Simulation summary

Crystal & Symmetry & System & Method & Result \\
\hline
Ca3Rh8In & R3m & Pt_Rh defect (site 2 of 4), 1-in-32 replacement & HSE06 & density of states N(E) averaged over approximately EF ± 0.4 eV 0.593 states/eV per atom \\
Co2Pt2Rh3 & Cm & - & BEEF-vdW & density of states N(E) averaged over approximately EF ± 0.4 eV 1.406 states/eV per atom; DOS spin polarization near EF -14.30 %; largest atomic spin magnetic moment 1.870 Bohr magnetons \\
MgLa2N2 & I4/mmm & Fe substituting for Mg, 1 in 5 & HISS & density of states N(E) averaged over approximately EF ± 0.4 eV 0.222 states/eV per atom; DOS spin polarization near EF -11.11 %; net magnetic moment of the simulation cell (spin only) 2.679 Bohr magnetons; largest atomic spin magnetic moment 2.912 Bohr magnetons \\
ScZrTi2P2 & I4mm & - & mBEEF & density of states N(E) averaged over approximately EF ± 0.4 eV 0.716 states/eV per atom \\
Nb6Mo5Ru & Immm & - & WC & density of states N(E) averaged over approximately EF ± 0.4 eV 0.613 states/eV per atom \\
Pd2In & Pnma & Ni substituting for Pd (site 1 of 2), 1 in 16 & HSE06 & density of states N(E) averaged over approximately EF ± 0.4 eV 0.319 states/eV per atom \\
ordered Mo0.5W0.5Ni3Ga2 & I4/mmm & - & TM & density of states N(E) averaged over approximately EF ± 0.4 eV 0.674 states/eV per atom \\
Ag5Se & P-62m & neutral V_Ag defect (next to 9 Ag and 3 Se), calculated in a cell of 36 atoms & HSE12s & density of states N(E) averaged over approximately EF ± 0.4 eV 0.183 states/eV per atom \\